At the r²SCAN level, substitutional Ag on the Si site at the 30° Shockley partial dislocation in elemental silicon [Fd$\bar{3}$m, no. 227] (Burgers vector 1/6⟨112⟩, line along ⟨110⟩, glide plane (111), core structure: glide set, with its core atoms paired along the line, one defect per 15.4 Å of line) shows a nearest-neighbour distance of Ag in the bulk, charge state 0 of 2.46 Å, a net charge on the silver atom from Löwdin population analysis, for the bulk defect with total charge 0 of 0.69 e, a m$_{Hirshfeld}$(Ag) in the bulk, q = 0 of 0.48 μ_B and a bulk defect relaxation volume (q = 0) of 4.9 Å³.
According to r²SCAN, an extra Ag atom in organosilicate glass (SiCOH) with two methyl groups to three Si (charge -1, mean over cells' lowest sites) (remark: this method missed its lab check; the glass is a bond-switching model) has a d$_{NN}$ of Ag of 1.65 Å.